Simulation summary

When SiGe3 (P-4m2) is calculated with PBEsol, the formation energy is 0.01 eV per atom. When the Ba-Ni-Pb compound BaNiPb3 (I4mm) is calculated with HSE06 (remark: doubtful: it includes the strain energy of another functional's geometry), the formation energy is -0.37 eV per atom. When potassium copper phosphide (K5CuP2) (R-3m) is calculated with PET-OMat-S (machine-learned potential), the formation energy is -0.28 eV per atom. When Y3NbO7 (Cmcm) is calculated with r2SCAN, the formation energy is -3.63 eV per atom. We ran PET-MAD-S 1.6 (machine-learned potential) on CsKH2Cl4 (I422) and found that its formation energy is -1.43 eV per atom. When In2Zr2Se3S3 (Pm) is calculated with MACE-MPA-0 (machine-learned potential), the formation energy is -0.91 eV per atom. We ran PBEsol on the V-Fe-Ni compound V2FeNi3 (P4/mmm) and found that its formation energy is -0.15 eV per atom. When Cu2HgPbSeTe3 (Cm) is calculated with HSE06 (remark: doubtful: it includes the strain energy of another functional's geometry), the formation energy is -0.23 eV per atom.